{"formula": "alpha-quartz silica", "case": "S–Na complex (S_O–Na_i), charge 0, spin 1/2, about C1 symmetry, nucleus: Na with 5 O at 2.17 to 2.59 Å and 1 S at 2.69 Å, part of the defect, 2.85 Å from the atom with the most spin", "xc": "DD-PBE0 on HSE06 geometries", "C_Q(²³Na) [MHz]": -5.07, "local spin population from Voronoi analysis [electrons]": 0.002}